1. monoclinic ZrO2 in P21/c, As on O's site, on the O site with 3 Zr neighbours at a mean 2.09 Å, net spin 1 μB at charge +6 and 0 μB at charge +5, in a metastable form at charge +5: HISS (remark: it has rearranged away from the named sites; one charge is never the lowest (negative U); an unsure charge correction; such values missed their lab check) emission linewidth at 0 K for electron capture by the +6 charge state 0.61 eV
2. SiO2 (amorphous, ordinary density, from bond switching), reaction Si-O + HCl → Si-Cl + H-O of one molecule with one Si-O bond, at one 1.62 Å bond picked as typical, with the attacked Si bonded to 4 O, and the leaving O to 2 Si at an angle of 127° to the bond: rev-vdW-DF2 on r2SCAN+rVV10 geometries (remark: not checked against measurements; the glass is a bond-switching model) energy of the pre-reaction complex relative to the gas-phase molecule and the bare glass -0.26 eV
3. dissociation of adsorbed POF3 into adsorbed PF2O and F on Pt(111): RPBE//rev-vdW-DF2 (remark: the saddle is mainly another motion than the bond's breaking) TS energy vs. gas-phase reactant 1.36 eV
4. MFM capacitor at V = 0 (film: Pca21 HfO2 (001), both electrodes: W (110)), 8 cation planes thick, bcc W strained to fit the film, abrupt single-domain model, polarization counted from cubic fluorite, with 1/2 H added for each outermost cation at its top interface, polarized toward the top interface: PBEsol with a finer k-mesh on r2SCAN+rVV10 geometries (remark: the same calculation in HSE06 missed its lab check) electron injection barrier at the electrode from which the polarization points away 1.57 eV, electron barrier height for polarization directed toward the interface 1.88 eV, hole Schottky barrier height with polarization pointing away from the interface 2.82 eV, hole barrier Φ_h at the interface with positive bound polarization charge 2.51 eV
5. gaseous Ga(NH2)(NHtBu)2⁻, doublet, anion of: amidobis(tert-butylamido)gallium: ωB97X-D3(BJ) (remark: the ion is at best metastable) zero-point energy E_ZP 8.179 eV
6. HfZrO4 in Cmmm, Cu on Zr's site: HSE06 hybrid DFT (remark: less sure for a partly filled d or f shell; a charge may not be stable; the carriers may be the host's own; the host's gap may be too narrow; this method missed its lab check) charge-state transition level (3+/2+) referenced to the VBM 0.18 eV, charge-state transition level (3+/2+) under the CBM 5.17 eV
7. interstitial H near the interface of SiO2 on the polar faces of GaN, 4.8 Å into the GaN from interface 2, the N face, (000-1), of GaN against SiO2, bonded to 1 N at charge +1, bonded to 3 Ga at charge -1: r2SCAN meta-GGA (remark: one site in one model; the same calculation in HSE06 missed its lab check) effective Hubbard correlation energy U of the defect at charge 0 -1.55 eV
8. Cl-covered Au(111) at a coverage of 1.1 Cl atoms/nm², starting from the clean surface, reaction Cl(g) → Cl(surface), 0.87 nm² cell: r2SCAN+rVV10 (remark: this method missed its lab check) mean ΔE_rxn from zero up to this coverage -2.65 eV
9. amorphous organosilica (SiCOH) with a quarter of its siloxane linkages replaced by Si-CH2-Si (represented by Si32C16O48H32), reaction Si-O + H2S → Si-SH + H-O of one molecule with one Si-O bond, at one 1.64 Å bond picked for a low transition state, with the attacked Si bonded to 3 O and 1 C, and the leaving O to 2 Si at an angle of 135° to the bond: rev-vdW-DF2 on r2SCAN+rVV10 geometries (remark: the same calculation in r2SCAN+rVV10 missed its lab check on reaction energies; the glass is a bond-switching model) product-state energy with the free molecule plus empty glass as the zero of energy (negative = more stable) 0.64 eV
10. a single Cu adatom on Cu(100) with Ta in a quarter of its top layer: transition-state theory on RPBE with r2SCAN+rVV10's prefactor (remark: not checked against measurements; the adatom is partly embedded, or the surface buckles under it; the added element's arrangement is assumed; the prefactor is assumed, and may be tenfold off) site-exchange rate per path with a top-layer atom, 25 °C 8.1e+08 s⁻¹, site-exchange rate per path with a top-layer atom, 100 °C 4.5e+09 s⁻¹, site-exchange rate per path with a top-layer atom, 250 °C 3.2e+10 s⁻¹, site-exchange rate per path with a top-layer atom, 400 °C 9.6e+10 s⁻¹
11. hydroxylated wurtzite ZnO(10-10), with 3.0 terminal OH, 3.0 bridging OH and 3.0 H2O per nm², reaction O-H* + WF6 → O-WF5* + HF (first ligand exchange), 1.34 nm² cell: HSE06-D3(BJ)//r2SCAN+rVV10 (remark: not checked against measurements; other bonds change too) pre-reaction adsorption energy, negative when bound -1.80 eV, ΔE_rxn from the separated reactants to the separated products -0.83 eV, energy of reaction from isolated reactants to adsorbed products, before any product desorbs -1.39 eV, energy required to desorb the gaseous product 0.56 eV
12. single Zr atom on freestanding GaSe monolayer with one Se vacancy in the top Se layer, where it lands from above, in a periodic sheet of 63 atoms: r2SCAN+rVV10 HOMO energy relative to the vacuum level on the atom's side -5.10 eV, LUMO energy relative to the vacuum level on the atom's side -3.94 eV
13. amorphous multicomponent oxide with In, Ga and Zn cations in a mole ratio of 2:3:1, In atom (bonded to 5 O; 3.56 Å from the defect) at interstitial H (charge -1; as H on metal; nearest metals In at 1.8 Å, In at 2.1 Å, Ga at 2.7 Å, Ga at 2.8 Å and In at 3.2 Å): LAK on r2SCAN geometries (remark: such values missed their lab check, which had only other elements; a learned potential made the glass; the structure isn't a minimum in HSE06; usually not the lowest form at this charge; includes a lasting rearrangement of the glass) ¹¹⁵In quadrupolar coupling constant C_Q 205 MHz
14. β-Si3N4(0001) (NH2: 6.0 nm⁻², NH: 6.0 nm⁻²), band of the bend of CH bonded to two C and Ru (mixed with the C-C stretch of CH2 bonded to two C; the 7th highest in wavenumber of 7 such; 3 modes per cell) at the reacting site after the step Ru(chd)(CO)3 → Ru(chd)(CO)2* + CO (chd = 1,3-cyclohexadiene), 1.5 nm² cell: DFT (PBEsol) (remark: not checked against measurements; the product may have lower forms) IR band intensity per simulation cell (electric field along the surface normal) 3.4 km/mol
15. otherwise hydrogen-terminated diamond(110), reaction H(g) + SiH3* → SiH2* + H2(g) (abstraction by a radical) at a surface C atom, a neighbouring C bears H, 1.07 nm² cell: ωB97M-V//r2SCAN+rVV10 with a CCSD(T) cluster correction (remark: not checked against measurements) pre-reaction adsorption energy, negative when bound 0.02 eV, ΔE_rxn from the separated reactants to the separated products -0.72 eV, energy of reaction from isolated reactants to adsorbed products, before any product desorbs -0.79 eV, energy required to desorb the gaseous product 0.08 eV
16. F-43m BAs with [Si_B] = 1.1×10²¹ cm⁻³ (3.12% of B sites), periodic array of neutral dopants, at the undoped r2SCAN lattice, no spin-orbit coupling: TASK on r2SCAN geometries (remark: not checked against measurements) number of conduction electrons per impurity atom 1
17. pristine Mo(100) after an uptake of 15.2 N atoms nm⁻², recoil ejection of N from the surface, kick along the outward normal to the N atom, which has 3 N-Mo bonds to the surface and is outermost, 0.79 nm² cell at 0 K, one trajectory after a recoil of 8.299 eV: r2SCAN molecular dynamics elevation of N relative to its starting height at an elapsed time of 5.23 fs 0.54 angstrom, elevation of N relative to its starting height at an elapsed time of 11.76 fs 1.06 angstrom, elevation of N relative to its starting height at an elapsed time of 21.47 fs 1.58 angstrom, elevation of N relative to its starting height at an elapsed time of 32.94 fs 2.01 angstrom, elevation of N relative to its starting height at an elapsed time of 52.46 fs 2.56 angstrom
18. a-In-Ga-O (cation ratio In:Ga = 3:1), O atom (bonded to 2 In and 2 Ga; 3.76 Å from the defect) at an O vacancy (charge +2; the missing O was bonded to 4 In; nearest metals In at 2.2 Å, In at 2.4 Å, In at 2.7 Å, In at 2.7 Å and In at 3.3 Å): r2SCAN meta-GGA (remark: not checked against measurements; a learned potential made the glass; includes a lasting rearrangement of the glass; without the cell's charged background, about 0.2 eV higher per unit of positive charge; with the core hole its sign may differ) initial-state ΔBE(O 1s) vs. the O mean in the defect-free film 0.92 eV, initial-state O 1s core-level shift (CLS) from the same atom's binding energy in the pristine structure 0.01 eV
19. Ti(CH3)Cl adsorbed on the Al(CH3)-precovered Al-terminated Al3Ti(110) surface (5.7 Al(CH3)/nm²), 1.4 nm² cell: r2SCAN+rVV10//rev-vdW-DF2 (remark: the same calculation in rev-vdW-DF2 missed its lab check on clean surfaces; the layer has a lower arrangement that the search missed; the search may have missed a lower arrangement of the layer) formation energy referenced to solid Ti and gas-phase CH4, HCl and H2 -1.70 eV, ΔE_ads relative to the clean surface (positive = weaker adsorption) 0.06 eV
20. surface step Rh(acac)3* → Rh(acac)2* + acac* on a slab of Rh(111) carrying 5.7 preadsorbed CO per nm², 1.57 nm² cell, acac: acetylacetonate: RPBE//rev-vdW-DF2 (remark: the saddle has no imaginary mode on a rigid slab; DFT didn't follow the whole path; the reactant is unbound in this method, so this means little) activation barrier relative to the adsorbed reactant 1.21 eV
21. Ge(110), with one H on each top Ge atom, after adsorbing 0.7 HF per nm², 1.36 nm² cell: HSE06//r2SCAN+rVV10 (remark: a rebuilt layer, which a real surface needn't reach; r2SCAN+rVV10 missed its lab check on level shifts) E_HOMO of the slab's top half (vs. vacuum level) -5.06 eV, LUMO energy of the top half of the slab with respect to the vacuum level -3.64 eV
22. a-In-Ga-O (cation ratio In:Ga = 1:1), Ga atom (neighbours O at 1.80, 1.82, 1.85 and 1.93 Å; nearest metal In at 3.00 Å; 3.06 Å from the defect) at interstitial H (charge +1; as a hydroxyl; nearest metals In at 2.5 Å, Ga at 2.5 Å, Ga at 2.7 Å, Ga at 3.1 Å and Ga at 3.1 Å): HSE06 ΔSCF on r2SCAN geometries (remark: not checked against measurements; a learned potential made the glass; includes a lasting rearrangement of the glass; without the cell's charged background, about 0.2 eV higher per unit of positive charge) ΔBE(Ga 2p) relative to the Ga mean in the defect-free film 0.65 eV
23. HF2⁻-mediated cleavage of the Si(CH3)2-O Si-O bond in ring Si(CH3)2O(SiH2O) (low-k organosilicate cluster model), in water, 3 further explicit waters, etchant at 1 mol/L, associative path: PBE0-D3(BJ)/SMD//B3LYP-D4 (remark: this method missed its lab check) Gibbs energy of activation at 25 °C taken as the largest increase from the reactants or any preceding minimum 38.5 kJ/mol, log10(k_Eyring/s⁻¹) per bond at 25 °C with 1 mol/L etchant 6.1
24. hydrogenated amorphous silicon carbonitride (SiCN:H) with 21% H: DD-PBE0 on r2SCAN+rVV10 cells (remark: the glass is a bond-switching model) theoretical band gap measured between the tail-state edges 4.50 eV
25. gaseous Ru(MeCp)(dmpd), name: (2,4-dimethylpentadienyl)(methylcyclopentadienyl)ruthenium: G0W0@ωB97X-D3(BJ)//ωB97X-D3(BJ) (remark: not checked against measurements) E_B of occupied level 19 (numbered from the HOMO, degenerate levels grouped) 15.8 eV, E_B of occupied level 20 (numbered from the HOMO, degenerate levels grouped) 16.8 eV, E_B of occupied level 21 (numbered from the HOMO, degenerate levels grouped) 17.6 eV, E_B of occupied level 22 (numbered from the HOMO, degenerate levels grouped) 18.0 eV, E_B of occupied level 23 (numbered from the HOMO, degenerate levels grouped) 18.4 eV, E_B of occupied level 24 (numbered from the HOMO, degenerate levels grouped) 21.5 eV
26. wurtzite gallium(III) nitride, defect pair of a Sc-on-Ga substitution and a Be-on-Ga substitution (Sc_Ga–Be_Ga), net spin 1 μB at charge 0 and 0 μB at charge -1: HISS (remark: from an extrapolated curve; such values missed their lab check) relaxation energy in charge state 0, from the equilibrium geometry of charge state -1 1.33 eV, Huang–Rhys factor in charge state 0, starting from the geometry of charge state -1 33
27. Cr at the (11-23)[1-100] symmetric tilt grain boundary in hcp Ru, substituting on the most open Ru site, one solute atom per 0.83 nm²: r2SCAN meta-GGA (remark: this method missed its lab check) impurity segregation energy with respect to the substitutional position in bulk Ru (negative = attractive) -0.35 eV
28. amorphous multicomponent oxide with In, Ga and Zn cations in a mole ratio of 2:1:3, O atom (bonded to 2 In and 2 Zn; 3.32 Å from the defect) at an O vacancy (charge +2; the missing O was bonded to 2 In and 1 Zn; nearest metals Zn at 2.1 Å, In at 2.4 Å, In at 2.8 Å, Zn at 3.1 Å and Zn at 3.1 Å): LAK on r2SCAN geometries (remark: such values missed their lab check; a learned potential made the glass; includes a lasting rearrangement of the glass) ¹⁷O NMR quadrupolar coupling parameter C_Q 2.01 MHz
29. defect complex of an oxygen vacancy and an added fluorine atom near the a-HfO2/a-Al2O3 heterointerface, 1.9 Å into the amorphous HfO2 from interface 1: TASK (remark: one site in one model; shallow levels aren't counted; a nearby site is lower; a lower state of another sort isn't counted) stable charge state q at E_F = E_V (amorphous HfO2) 1 e, thermodynamically stable charge state for E_F at the a-HfO2 CBM -1 e
30. CdMg3Te4 in P-43m, cubic, Nb-on-Mg substitution (Nb_Mg), an ordered alloy: G0W0@r2SCAN + r2SCAN+rVV10 relaxation energies (remark: spin-orbit coupling matters here, and is left out; less sure for a partly filled d or f shell; a charge may not be stable; an unsure finite-size correction; the host's gap may be too narrow; not converged with the cell's size; not checked against measurements) charge-state transition level (3+/2+) referenced to the VBM 0.38 eV
31. SiO2/Si(001) (model 2), O atom (bonded to 2 Si at 1.60 to 1.63 Å with an angle of 137°; 2.6 Å from the defect's centre; 1.5 Å into the amorphous SiO2 from the interface) at interstitial H (charge +1; 0.3 Å into the Si from the interface) in a stack: HSE06 hybrid DFT (remark: one small model of the interface) IAO-derived net atomic charge q(O) in the ground state -0.90 e
32. the aqueous cleavage of the Zn-O bond of Zn(OH)(H2O)2-OGa(OH)2(H2O) (a cluster model of an oxide of In, Ga, Zn or Sn, such as IGZO or ITO) by H2O2 (keeping its O-O bond), 3 further explicit waters, etchant at 1 mol/L, a path on which the metal first binds the new group: PBE0-D3(BJ)/SMD//B3LYP-D4 (remark: this method missed its lab check; the metal has fewer neighbors than in many solids, so may react far more easily than its film; the metal may hold too few waters; ωB97M-V's barriers on metals are below measured ones; forms with a further bridge, which can be much lower, were left out) Gibbs energy of activation at 25 °C taken as the largest increase from the reactants or any preceding minimum 12.0 kJ/mol, log10(k_Eyring/s⁻¹) per bond at 25 °C with 1 mol/L etchant 10.7